DFT results

We ran r²SCAN (our DFT code, on a learned potential's structure, mesh ang: 32) on a Σ3(112) twin boundary in Mo with O occupying interstitial position 1 and found that its GB segregation energy E<sub>seg</sub> per defect is -1.66 eV.
When the Cu Σ9(114) GB (model 2) with an interstitial S atom at position 2 is calculated with PET-MAD (a learned potential), the GB segregation energy E<sub>seg</sub> per defect is 0.16 eV and the excess volume per unit grain boundary area is 0.743 Å.
We ran PET-MAD (a learned potential) on the Ru (10-14) grain boundary (structure 2) with S at interstitial site 3 and found that its GB segregation energy E<sub>seg</sub> per defect is -1.81 eV and its excess volume per unit grain boundary area is 0.552 Å.
When a Σ11(332) molybdenum grain boundary containing an interstitial sulfur impurity at site 2 is calculated with PET-MAD (a learned potential), the GB segregation energy E<sub>seg</sub> per defect is -2.04 eV and the excess volume per unit grain boundary area is 0.659 Å.
We ran PET-MAD (a learned potential, grain ang: 16, relaxed ang: 11) on a Σ11(113) GB in Cu with two C interstitials (sites 1 and 3) in a 3× supercell and found that its GB segregation energy E<sub>seg</sub> per defect is -0.52 eV, its grain boundary formation energy is -0.18 J/m2 and its excess volume per unit grain boundary area is 0.516 Å.
We ran r²SCAN+rVV10 (VASP, on a learned potential's structure, cutoff ev: 450, mesh ang: 32) on the Σ13(510) Cu GB (variant 2) with O_i in cavity 2 and found that its GB segregation energy E<sub>seg</sub> per defect is -0.98 eV and its grain boundary formation energy is 0.65 J/m2.
When a Σ13(510) CSL boundary in Mo decorated interstitially with S in void 1 and O in void 2 is calculated with PET-MAD (a learned potential), the GB segregation energy E<sub>seg</sub> per defect is -2.61 eV and the excess volume per unit grain boundary area is 0.688 Å.